DFT results

B-tantalum pentoxide, O_i⁰ center, 28-atom cell / r2SCAN / maximum atomic displacement in the host lattice 0.722 angstrom
Sn3S2Se4 [Cm], 2D slab, 2 layers / PBEsol / computed band gap 0.67 eV
LiCa2Ag3 [P-3m1] / LDA / ΔHf -0.23 eV atom⁻¹
ε-hafnium dihydride, V_H⁰ center, 24-atom cell / r2SCAN / DOS within ~0.4 eV of EF 0.197 states/eV per atom